## C [Fd-3m], W on C's site, charge +2, W relaxed off the site, no free-carrier scattering
HSE06 (partly with r²SCAN force constants) + T-matrix and Boltzmann transport results
remark: the same calculation in r2SCAN missed its lab check on dopants that give free carriers; from a small supercell, whose images affect the defect strongly
threshold defect concentration (lowering the lattice thermal conductivity at 300 K by 10%): 6.4e+17 cm⁻³
threshold defect concentration (lowering the lattice thermal conductivity at 300 K by 50%): 9.9e+18 cm⁻³

## 3C-SiC [F-43m], Cu_C defect, neutral charge state, spin magnetic moment 3 μ_B
PBEsol (partly with r²SCAN force constants) + T-matrix and Boltzmann transport results
remark: the same calculation in r2SCAN missed its lab check; leaves out scattering by the defect's spin or reorientation; may not be converged in the phonon mesh; from a small supercell, whose images affect the defect strongly
threshold defect concentration (lowering the lattice thermal conductivity at 300 K by 10%): 2.2e+18 cm⁻³
threshold defect concentration (lowering the lattice thermal conductivity at 300 K by 50%): 5e+19 cm⁻³

## diamond cubic Si [Fd-3m], Co_i defect, +1 charge state with 2 unpaired e⁻, excluding scattering by free carriers
HSE06 (partly with r²SCAN force constants) + T-matrix and Boltzmann transport results
remark: the same calculation in r2SCAN missed its lab check on dopants that give free carriers; leaves out scattering by the defect's spin or reorientation
threshold defect concentration (lowering the lattice thermal conductivity at 300 K by 10%): 6.7e+18 cm⁻³
threshold defect concentration (lowering the lattice thermal conductivity at 300 K by 50%): 1.3e+20 cm⁻³

## monoclinic HfO2 [P2_1/c], P_O defect, threefold-coordinated O site, charge state +1, P relaxed off-site into an interstitial–vacancy-like configuration, free-carrier scattering neglected, directionally averaged
r²SCAN + T-matrix and Boltzmann transport results
remark: this method missed its lab check on dopants that give free carriers; the defect's scattering is probably a little low; the host's anharmonic force constants fit less well than usual
threshold defect concentration (lowering the lattice thermal conductivity at 300 K by 10%): 3.3e+19 cm⁻³
threshold defect concentration (lowering the lattice thermal conductivity at 300 K by 50%): 5.1e+20 cm⁻³

## zinc-blende GaAs, Au_Ga defect, neutral charge state, spin magnetic moment 2 μ_B
PBEsol (partly with r²SCAN force constants) + T-matrix and Boltzmann transport results
remark: the same calculation in r2SCAN missed its lab check; leaves out scattering by the defect's spin or reorientation; rough, as its electronic state depends on the k-points
threshold defect concentration (lowering the lattice thermal conductivity at 300 K by 10%): 2.4e+18 cm⁻³
threshold defect concentration (lowering the lattice thermal conductivity at 300 K by 50%): 6.6e+19 cm⁻³

## AlSb [F-43m], interstitial Si, charge +2, no free-carrier scattering
PBEsol (partly with r²SCAN force constants) + T-matrix and Boltzmann transport results
remark: the same calculation in r2SCAN missed its lab check on dopants that give free carriers; the defect's scattering is probably a little low
threshold defect concentration (lowering the lattice thermal conductivity at 300 K by 10%): 9.6e+18 cm⁻³
threshold defect concentration (lowering the lattice thermal conductivity at 300 K by 50%): 1.6e+20 cm⁻³

## hexagonal InN, W_In defect, defects of charge +3, no scattering by free electrons or holes, mean over crystal directions
r²SCAN + T-matrix and Boltzmann transport results
remark: this method missed its lab check on dopants that give free carriers; the defect's scattering is probably a little low
threshold defect concentration (lowering the lattice thermal conductivity at 300 K by 10%): 3.8e+18 cm⁻³
threshold defect concentration (lowering the lattice thermal conductivity at 300 K by 50%): 6.7e+19 cm⁻³

## GaInZnO4 [R3m], vanadium at the Zn position, ordered host, defect charge +3, carrier scattering of phonons omitted, direction-averaged
r²SCAN + T-matrix and Boltzmann transport results
remark: this method missed its lab check on dopants that give free carriers; the defect's scattering is probably a little low; the real, disordered material conducts heat much less well
threshold defect concentration (lowering the lattice thermal conductivity at 300 K by 10%): 1.7e+19 cm⁻³
threshold defect concentration (lowering the lattice thermal conductivity at 300 K by 50%): 4.1e+20 cm⁻³

## bixbyite In2O3 [Ia-3], Mo_In defect, In site of C2 symmetry, charge state +2, 1 unpaired electrons, carrier scattering excluded
r²SCAN + T-matrix and Boltzmann transport results
remark: this method missed its lab check on dopants that give free carriers; the defect's scattering is probably a little low; leaves out scattering by the defect's spin or reorientation
threshold defect concentration (lowering the lattice thermal conductivity at 300 K by 10%): 9.9e+19 cm⁻³

## wurtzite AlN [P6_3mc], Pt_Al defect, q = +1, 2 unpaired e⁻, directional avg., excl. free-carrier scattering
r²SCAN + T-matrix and Boltzmann transport results
remark: this method missed its lab check on dopants that give free carriers; the defect's scattering is probably a little low; leaves out scattering by the defect's spin or reorientation
threshold defect concentration (lowering the lattice thermal conductivity at 300 K by 10%): 1.8e+18 cm⁻³
threshold defect concentration (lowering the lattice thermal conductivity at 300 K by 50%): 3.6e+19 cm⁻³

## MgO [Fm-3m], As_Mg defect, neutral charge state with 1 unpaired electron
PBEsol (partly with r²SCAN force constants) + T-matrix and Boltzmann transport results
remark: the same calculation in r2SCAN missed its lab check; leaves out scattering by the defect's spin or reorientation
threshold defect concentration (lowering the lattice thermal conductivity at 300 K by 10%): 1.6e+19 cm⁻³
threshold defect concentration (lowering the lattice thermal conductivity at 300 K by 50%): 2.4e+20 cm⁻³

## wurtzite ZnO [P6_3mc], Ce_Zn defect, defects of charge +2, no scattering by free electrons or holes, mean over crystal directions
HSE06 (partly with r²SCAN force constants) + T-matrix and Boltzmann transport results
remark: the same calculation in r2SCAN missed its lab check on dopants that give free carriers; the defect's scattering is probably a little low
threshold defect concentration (lowering the lattice thermal conductivity at 300 K by 10%): 4e+18 cm⁻³
threshold defect concentration (lowering the lattice thermal conductivity at 300 K by 50%): 7.5e+19 cm⁻³

## α-Ga2O3 [R-3c], Cr_Ga defect, zero charge, 3 unpaired e⁻, directional avg.
HSE06 (partly with r²SCAN force constants) + T-matrix and Boltzmann transport results
remark: the same calculation in r2SCAN missed its lab check; leaves out scattering by the defect's spin or reorientation
threshold defect concentration (lowering the lattice thermal conductivity at 300 K by 10%): 6.5e+20 cm⁻³

## wurtzite BeO [P63mc], As on O's site, neutral, 1 unpaired electron, averaged over directions
HSE06 (partly with r²SCAN force constants) + T-matrix and Boltzmann transport results
remark: the same calculation in r2SCAN missed its lab check; leaves out scattering by the defect's spin or reorientation; from a small supercell, whose images affect the defect strongly
threshold defect concentration (lowering the lattice thermal conductivity at 300 K by 10%): 3.7e+18 cm⁻³
threshold defect concentration (lowering the lattice thermal conductivity at 300 K by 50%): 4.3e+19 cm⁻³

## alpha-Al2O3 [R-3c], Ta on Al's site, neutral, 2 unpaired electrons, averaged over directions
PBEsol (partly with r²SCAN force constants) + T-matrix and Boltzmann transport results
remark: the same calculation in r2SCAN missed its lab check; leaves out scattering by the defect's spin or reorientation; may not be converged in the phonon mesh; sensitive to a small gap between the defect's levels
threshold defect concentration (lowering the lattice thermal conductivity at 300 K by 10%): 1.1e+19 cm⁻³
threshold defect concentration (lowering the lattice thermal conductivity at 300 K by 50%): 2.1e+20 cm⁻³